| formula | system | method | remark | core-level In 3d binding-energy shift (relative to its element's mean in the defect-free film) [eV] |
|---|---|---|---|---|
| InGaZnO4 (amorphous, low density, 4.75 g/cm³) | In atom (neighbours O at 2.01, 2.05, 2.09 and 2.10 Å; nearest metal In at 3.22 Å; 2.15 Å from the defect) at an O vacancy (charge +2; the missing O was bonded to 2 In and 1 Ga; nearest metals In at 2.1 Å, In at 2.3 Å, Ga at 2.7 Å, Ga at 3.3 Å and Ga at 3.9 Å) | HSE06 ΔSCF on r2SCAN geometries | not checked against measurements; a learned potential made the glass; without the cell's charged background, about 0.2 eV higher per unit of positive charge | 0.35 |